Simulation summary

At the rev-vdW-DF2//r2SCAN+rVV10 level, SiCl4 on chlorinated monoclinic HfO2(-111) with 2.3 terminal and 6.9 bridging Cl per nm² (non-dissociative adsorption, θ = 0.76 nm⁻²) (remark: not checked against measurements) shows an electronic adsorption energy ΔE_ads, exothermic negative of -0.33 eV.

At the RPBE//r2SCAN+rVV10 level, the reaction OH(surface) + 1/2 Cl2(g) → Cl(surface) + 1/2 O2(g) + 1/2 H2(g) on hydroxylated α-Al2O3(0001), with 15.3 bridging OH per nm², after replacing 0.7 OH per nm² by Cl (1.37 nm² cell) (remark: not checked against measurements) shows an average reaction energy from zero to this coverage of 1.81 eV.

According to transition-state theory with Eckart tunneling on ωB97M-V//ωB97X-D3(BJ), the O-atom transfer WOF4(g) + CO(g) → WF4(g) + CO2(g) (remark: this method missed its lab check on rates; part of the path wasn't followed, so the barrier may be higher; a far lower saddle may exist) has a log10(k_∞/cm³ molecule⁻¹ s⁻¹) at 100 °C of -38.6, a log10(k_∞/cm³ molecule⁻¹ s⁻¹) at 200 °C of -33.3, a log10(k_∞/cm³ molecule⁻¹ s⁻¹) at 300 °C of -29.8 and a log10(k_∞/cm³ molecule⁻¹ s⁻¹) at 400 °C of -27.4.

According to rev-vdW-DF2, a 6-atom cluster of silver on an α-cristobalite SiO2(101) slab terminated with 4.9 single silanols nm⁻² (no chemical reaction with the support) (remark: the same calculation in r2SCAN+rVV10 missed its lab check; the flat form isn't level) has an energy of the heaped or upright form less the flat-lying form of -0.05 eV.

According to CCSD(T)//ωB97X-D3(BJ), the gas-phase dissociative electron attachment e⁻ + SnMe2(OH)2 → SnMe(OH)2⁻ + CH3 (remark: not checked against measurements) has a thermodynamic threshold (T = 0 K) of 0.61 eV.

According to CCSD(T)//PBE0-D3(BJ), the gas-phase reaction N2 → 2 N (remark: not checked against measurements) has a heat of reaction, ΔH, at 298 K of 920.9 kJ mol⁻¹.

According to DFT-r2SCAN, the Σ49 (853)[-111] symmetric tilt grain boundary in bcc Ta (remark: not checked against measurements) has a work of separation, W_sep of 4.59 J/m².

According to DFT (LDA), boron-doped wurtzite GaN (16.7% of cation sites) ((0001) film, -2% biaxial strain, Ga40B8N48 SQS cell, homogeneous polarization switching via the h-BN-like structure) (remark: not checked against measurements) has a ferroelectric switching energy barrier of 483.4 meV per formula unit and an energy of the switched state relative to the initial state, with the dopant sites unchanged of 4.1 meV per formula unit.

According to r2SCAN+rVV10 on rescaled rev-vdW-DF2 geometries, Mo-substituted tetragonal WSi2(112) (Si-terminated, one Si → Mo, site depth 4.4 Å) (remark: the same calculation in rev-vdW-DF2 missed its lab check on pure metals) has an E_sub (Mo replacing Si, solid Mo and Si as references) of 2.26 eV.

According to RPBE//rev-vdW-DF2, (CH3)3CNH adsorbed on the Si-terminated (10-11) surface of hexagonal MoSi2 (remark: the same calculation in rev-vdW-DF2 missed its lab check) has a formation energy E_f with respect to gaseous CH4, NH3 and H2 of 3.12 eV.

According to ωB97M-V//ωB97X-D3(BJ), the gas-phase dissociative electron attachment e⁻ + Ru(chd)(CO)2 → Ru(chd)(CO)⁻ + CO (chd: 1,3-cyclohexadiene) (remark: not checked against measurements) has a thermodynamic threshold (T = 0 K) of 1.04 eV.

At the rev-vdW-DF2 level, the reaction C2H5* → CH3CH* + H* on Si-terminated TaSi2(10-12) shows a transition-state C–H bond length for the bond being broken of 1.75 Å, a TS imaginary mode frequency with a frozen slab (absolute value) of 916 1/cm, a q_Bader(ads) at the TS of -1.06 e and a zero-point energy contribution to the forward activation barrier of -0.14 eV.

At the HSE06 on r2SCAN geometries level, Ru diffusing by the vacancy mechanism in N1 Ti1 (Fm-3m, #225) (substituting for Ti, as a complex with a vacant Ti site) (remark: not checked against measurements; a hybrid on so coarse a k-mesh is unreliable in a metal; activation energies built on it missed their lab check) shows a migration energy for three-dimensional diffusion of 3.67 eV.

At the ωB97M-V/SMD//B3LYP-D4 with 12 explicit outer waters level, the uncharged aqueous species [MnF(OH)(H2O)4] (high-spin octahedral, S = 5/2) shows a total intrinsic atomic orbital (IAO) charge on the outer waters of 0.03 e.

According to DFT-r2SCAN, an O atom (bonded to 1 In and 3 Zn at 1.97 to 2.12 Å) in non-crystalline In-Zn oxide of metal composition In:Zn = 1:2 (quenched, defect-free, sample ID 1) (remark: such values missed their lab check; a learned potential made the glass) has a ¹⁷O C_Q of -1.80 MHz and an EFG tensor asymmetry of 0.27.

At the r2SCAN-D4//ωB97X-D3(BJ) level, the gas-phase ion-pair formation e⁻ + Sb(CF3)3 → Sb(CF3)2⁻ + CF3⁺ + e⁻ (remark: not checked against measurements) shows a thermodynamic threshold (T = 0 K) of 8.96 eV.